Within a learned potential, on slabs that it relaxed and DFT didn't, gallium hafnium oxide (Ga2HfO5) (Cmcm, orthorhombic) is found to have a weighted surface energy ⟨γ⟩ from the Wulff construction (slabs optimised with an ML potential, not with DFT) of 1.23 J/m², a relative area of the predominant {hkl} family on the equilibrium crystal shape (ECS), from MLIP-optimized slabs without DFT reoptimization of 49 %, an equilibrium crystal shape (ECS) flatness (slabs relaxed by ML potential, not DFT) of 1.13, an elongation of the Wulff construction from slabs optimized with a machine learning interatomic potential but not with DFT of 1.06 and a sphericity of the equilibrium crystal shape from slabs relaxed with a machine-learning potential rather than DFT of 0.89.
Within a learned potential, on slabs that it relaxed and DFT didn't, AuSn2 intermetallic (Pbca, orthorhombic) is found to have a weighted surface energy ⟨γ⟩ from the Wulff construction (slabs optimised with an ML potential, not with DFT) of 0.913 J/m², a relative area of the predominant {hkl} family on the equilibrium crystal shape (ECS), from MLIP-optimized slabs without DFT reoptimization of 17 %, an equilibrium crystal shape (ECS) flatness (slabs relaxed by ML potential, not DFT) of 1.11, an elongation of the Wulff construction from slabs optimized with a machine learning interatomic potential but not with DFT of 1.03 and a sphericity of the equilibrium crystal shape from slabs relaxed with a machine-learning potential rather than DFT of 0.97.
Within a learned potential, on slabs that it relaxed and DFT didn't, hafnium nickel silicide (Hf2Ni3Si) (P6_3/mmc, hexagonal) is found to have a weighted surface energy ⟨γ⟩ from the Wulff construction (slabs optimised with an ML potential, not with DFT) of 2.44 J/m², a relative area of the predominant {hkl} family on the equilibrium crystal shape (ECS), from MLIP-optimized slabs without DFT reoptimization of 21.2 %, an equilibrium crystal shape (ECS) flatness (slabs relaxed by ML potential, not DFT) of 1.01, an elongation of the Wulff construction from slabs optimized with a machine learning interatomic potential but not with DFT of 1 and a sphericity of the equilibrium crystal shape from slabs relaxed with a machine-learning potential rather than DFT of 0.99.
Within a learned potential, on slabs that it relaxed and DFT didn't, titanium bismuth telluride (Ti3BiTe) (P2_1/m, monoclinic) is found to have a weighted surface energy ⟨γ⟩ from the Wulff construction (slabs optimised with an ML potential, not with DFT) of 1.02 J/m², a relative area of the predominant {hkl} family on the equilibrium crystal shape (ECS), from MLIP-optimized slabs without DFT reoptimization of 32 %, an equilibrium crystal shape (ECS) flatness (slabs relaxed by ML potential, not DFT) of 1.314, an elongation of the Wulff construction from slabs optimized with a machine learning interatomic potential but not with DFT of 1.15 and a sphericity of the equilibrium crystal shape from slabs relaxed with a machine-learning potential rather than DFT of 0.91.
AgAsS (Pnma, orthorhombic) was studied in a learned potential, on slabs that it relaxed and DFT didn't, where its weighted surface energy ⟨γ⟩ from the Wulff construction (slabs optimised with an ML potential, not with DFT) equals 0.49 J/m², its relative area of the predominant {hkl} family on the equilibrium crystal shape (ECS), from MLIP-optimized slabs without DFT reoptimization equals 29 %, its equilibrium crystal shape (ECS) flatness (slabs relaxed by ML potential, not DFT) equals 1.15, its elongation of the Wulff construction from slabs optimized with a machine learning interatomic potential but not with DFT equals 1.13 and its sphericity of the equilibrium crystal shape from slabs relaxed with a machine-learning potential rather than DFT equals 0.94.
Within a learned potential, on slabs that it relaxed and DFT didn't, Ca5In3 intermetallic (I4/mcm, tetragonal) is found to have a weighted surface energy ⟨γ⟩ from the Wulff construction (slabs optimised with an ML potential, not with DFT) of 0.70 J/m², a relative area of the predominant {hkl} family on the equilibrium crystal shape (ECS), from MLIP-optimized slabs without DFT reoptimization of 39 %, an equilibrium crystal shape (ECS) flatness (slabs relaxed by ML potential, not DFT) of 1.188, an elongation of the Wulff construction from slabs optimized with a machine learning interatomic potential but not with DFT of 1 and a sphericity of the equilibrium crystal shape from slabs relaxed with a machine-learning potential rather than DFT of 0.96.
Within a learned potential, on slabs that it relaxed and DFT didn't, magnesium ruthenium oxide (MgRuO4) (Cmmm, orthorhombic) is found to have a weighted surface energy ⟨γ⟩ from the Wulff construction (slabs optimised with an ML potential, not with DFT) of 1.05 J/m², a relative area of the predominant {hkl} family on the equilibrium crystal shape (ECS), from MLIP-optimized slabs without DFT reoptimization of 38.4 %, an equilibrium crystal shape (ECS) flatness (slabs relaxed by ML potential, not DFT) of 1.06, an elongation of the Wulff construction from slabs optimized with a machine learning interatomic potential but not with DFT of 1.07 and a sphericity of the equilibrium crystal shape from slabs relaxed with a machine-learning potential rather than DFT of 0.95.
Within a learned potential, on slabs that it relaxed and DFT didn't, neodymium manganese oxide (NdMnO4) (P2_1/c, monoclinic) is found to have a weighted surface energy ⟨γ⟩ from the Wulff construction (slabs optimised with an ML potential, not with DFT) of 0.77 J/m², a relative area of the predominant {hkl} family on the equilibrium crystal shape (ECS), from MLIP-optimized slabs without DFT reoptimization of 42 %, an equilibrium crystal shape (ECS) flatness (slabs relaxed by ML potential, not DFT) of 1.09, an elongation of the Wulff construction from slabs optimized with a machine learning interatomic potential but not with DFT of 1.37 and a sphericity of the equilibrium crystal shape from slabs relaxed with a machine-learning potential rather than DFT of 0.89.
hafnium tantalum arsenide (HfTaAs) (Pnma, orthorhombic) was studied in a learned potential, on slabs that it relaxed and DFT didn't, where its weighted surface energy ⟨γ⟩ from the Wulff construction (slabs optimised with an ML potential, not with DFT) equals 2.24 J/m², its relative area of the predominant {hkl} family on the equilibrium crystal shape (ECS), from MLIP-optimized slabs without DFT reoptimization equals 27 %, its equilibrium crystal shape (ECS) flatness (slabs relaxed by ML potential, not DFT) equals 1.04, its elongation of the Wulff construction from slabs optimized with a machine learning interatomic potential but not with DFT equals 1 and its sphericity of the equilibrium crystal shape from slabs relaxed with a machine-learning potential rather than DFT equals 0.96.
Within a learned potential, on slabs that it relaxed and DFT didn't, manganese cobalt boride (MnCoB3) (Cmcm, orthorhombic) is found to have a weighted surface energy ⟨γ⟩ from the Wulff construction (slabs optimised with an ML potential, not with DFT) of 2.41 J/m², a relative area of the predominant {hkl} family on the equilibrium crystal shape (ECS), from MLIP-optimized slabs without DFT reoptimization of 63 %, an equilibrium crystal shape (ECS) flatness (slabs relaxed by ML potential, not DFT) of 1.071, an elongation of the Wulff construction from slabs optimized with a machine learning interatomic potential but not with DFT of 1.11 and a sphericity of the equilibrium crystal shape from slabs relaxed with a machine-learning potential rather than DFT of 0.92.
Within a learned potential, on slabs that it relaxed and DFT didn't, Ca2BiO2(AsO4) (Cmc21) is found to have a weighted surface energy ⟨γ⟩ from the Wulff construction (slabs optimised with an ML potential, not with DFT) of 0.85 J/m², a relative area of the predominant {hkl} family on the equilibrium crystal shape (ECS), from MLIP-optimized slabs without DFT reoptimization of 26 %, an equilibrium crystal shape (ECS) flatness (slabs relaxed by ML potential, not DFT) of 1.15, an elongation of the Wulff construction from slabs optimized with a machine learning interatomic potential but not with DFT of 1.439 and a sphericity of the equilibrium crystal shape from slabs relaxed with a machine-learning potential rather than DFT of 0.90.
Within a learned potential, on slabs that it relaxed and DFT didn't, dysprosium tungsten boride (DyWB4) (Pbam, orthorhombic) is found to have a weighted surface energy ⟨γ⟩ from the Wulff construction (slabs optimised with an ML potential, not with DFT) of 2.88 J/m², a relative area of the predominant {hkl} family on the equilibrium crystal shape (ECS), from MLIP-optimized slabs without DFT reoptimization of 33 %, an equilibrium crystal shape (ECS) flatness (slabs relaxed by ML potential, not DFT) of 1.03, an elongation of the Wulff construction from slabs optimized with a machine learning interatomic potential but not with DFT of 1.031 and a sphericity of the equilibrium crystal shape from slabs relaxed with a machine-learning potential rather than DFT of 0.95.
scheelite zirconium orthogermanate was studied in a learned potential, on slabs that it relaxed and DFT didn't, where its weighted surface energy ⟨γ⟩ from the Wulff construction (slabs optimised with an ML potential, not with DFT) equals 1.67 J/m², its relative area of the predominant {hkl} family on the equilibrium crystal shape (ECS), from MLIP-optimized slabs without DFT reoptimization equals 33 %, its equilibrium crystal shape (ECS) flatness (slabs relaxed by ML potential, not DFT) equals 1.34, its elongation of the Wulff construction from slabs optimized with a machine learning interatomic potential but not with DFT equals 1 and its sphericity of the equilibrium crystal shape from slabs relaxed with a machine-learning potential rather than DFT equals 0.95.
Within a learned potential, on slabs that it relaxed and DFT didn't, Y3Si5ON9 (Pbcm, orthorhombic) is found to have a weighted surface energy ⟨γ⟩ from the Wulff construction (slabs optimised with an ML potential, not with DFT) of 2.41 J/m², a relative area of the predominant {hkl} family on the equilibrium crystal shape (ECS), from MLIP-optimized slabs without DFT reoptimization of 22 %, an equilibrium crystal shape (ECS) flatness (slabs relaxed by ML potential, not DFT) of 1.007, an elongation of the Wulff construction from slabs optimized with a machine learning interatomic potential but not with DFT of 1.04 and a sphericity of the equilibrium crystal shape from slabs relaxed with a machine-learning potential rather than DFT of 0.96.
Within a learned potential, on slabs that it relaxed and DFT didn't, perovskite cerium scandate is found to have a weighted surface energy ⟨γ⟩ from the Wulff construction (slabs optimised with an ML potential, not with DFT) of 1.52 J/m², a relative area of the predominant {hkl} family on the equilibrium crystal shape (ECS), from MLIP-optimized slabs without DFT reoptimization of 58 %, an equilibrium crystal shape (ECS) flatness (slabs relaxed by ML potential, not DFT) of 1.028, an elongation of the Wulff construction from slabs optimized with a machine learning interatomic potential but not with DFT of 1.03 and a sphericity of the equilibrium crystal shape from slabs relaxed with a machine-learning potential rather than DFT of 0.93.
Within a learned potential, on slabs that it relaxed and DFT didn't, Ag2CdGeS4 (Pmn2_1, orthorhombic) is found to have a weighted surface energy ⟨γ⟩ from the Wulff construction (slabs optimised with an ML potential, not with DFT) of 0.44 J/m², a relative area of the predominant {hkl} family on the equilibrium crystal shape (ECS), from MLIP-optimized slabs without DFT reoptimization of 34 %, an equilibrium crystal shape (ECS) flatness (slabs relaxed by ML potential, not DFT) of 1.461, an elongation of the Wulff construction from slabs optimized with a machine learning interatomic potential but not with DFT of 1.46 and a sphericity of the equilibrium crystal shape from slabs relaxed with a machine-learning potential rather than DFT of 0.86.
Within a learned potential, on slabs that it relaxed and DFT didn't, AsSe2 (C2, monoclinic) is found to have a weighted surface energy ⟨γ⟩ from the Wulff construction (slabs optimised with an ML potential, not with DFT) of 0.34 J/m², a relative area of the predominant {hkl} family on the equilibrium crystal shape (ECS), from MLIP-optimized slabs without DFT reoptimization of 53 %, an equilibrium crystal shape (ECS) flatness (slabs relaxed by ML potential, not DFT) of 2.38, an elongation of the Wulff construction from slabs optimized with a machine learning interatomic potential but not with DFT of 1.08 and a sphericity of the equilibrium crystal shape from slabs relaxed with a machine-learning potential rather than DFT of 0.79.
Within a learned potential, on slabs that it relaxed and DFT didn't, scandium arsenide (Sc3As2) (Pnma, orthorhombic) is found to have a weighted surface energy ⟨γ⟩ from the Wulff construction (slabs optimised with an ML potential, not with DFT) of 1.34 J/m², a relative area of the predominant {hkl} family on the equilibrium crystal shape (ECS), from MLIP-optimized slabs without DFT reoptimization of 24 %, an equilibrium crystal shape (ECS) flatness (slabs relaxed by ML potential, not DFT) of 1.08, an elongation of the Wulff construction from slabs optimized with a machine learning interatomic potential but not with DFT of 1.03 and a sphericity of the equilibrium crystal shape from slabs relaxed with a machine-learning potential rather than DFT of 0.95.
Within a learned potential, on slabs that it relaxed and DFT didn't, Ag2CdGeTe3Se (P1, triclinic) is found to have a weighted surface energy ⟨γ⟩ from the Wulff construction (slabs optimised with an ML potential, not with DFT) of 0.46 J/m², a relative area of the predominant {hkl} family on the equilibrium crystal shape (ECS), from MLIP-optimized slabs without DFT reoptimization of 12 %, an equilibrium crystal shape (ECS) flatness (slabs relaxed by ML potential, not DFT) of 1.025, an elongation of the Wulff construction from slabs optimized with a machine learning interatomic potential but not with DFT of 1.05 and a sphericity of the equilibrium crystal shape from slabs relaxed with a machine-learning potential rather than DFT of 0.95.
Within a learned potential, on slabs that it relaxed and DFT didn't, EuGd2BeO5 (P21/c) is found to have a weighted surface energy ⟨γ⟩ from the Wulff construction (slabs optimised with an ML potential, not with DFT) of 1.37 J/m², a relative area of the predominant {hkl} family on the equilibrium crystal shape (ECS), from MLIP-optimized slabs without DFT reoptimization of 21 %, an equilibrium crystal shape (ECS) flatness (slabs relaxed by ML potential, not DFT) of 1.14, an elongation of the Wulff construction from slabs optimized with a machine learning interatomic potential but not with DFT of 1.016 and a sphericity of the equilibrium crystal shape from slabs relaxed with a machine-learning potential rather than DFT of 0.94.
Within a learned potential, on slabs that it relaxed and DFT didn't, terbium zinc selenide (Tb4ZnSe3) (I4/mmm, tetragonal) (face: (0 0 1)) is found to have a weighted surface energy ⟨γ⟩ from the Wulff construction (slabs optimised with an ML potential, not with DFT) of 0.89 J/m², a relative area of the predominant {hkl} family on the equilibrium crystal shape (ECS), from MLIP-optimized slabs without DFT reoptimization of 61 %, an equilibrium crystal shape (ECS) flatness (slabs relaxed by ML potential, not DFT) of 1.01, an elongation of the Wulff construction from slabs optimized with a machine learning interatomic potential but not with DFT of 1, a sphericity of the equilibrium crystal shape from slabs relaxed with a machine-learning potential rather than DFT of 0.83 and a proportion of the equilibrium habit covered by {001} faces, based on MLP-relaxed slabs without DFT re-relaxation of 30.3 %.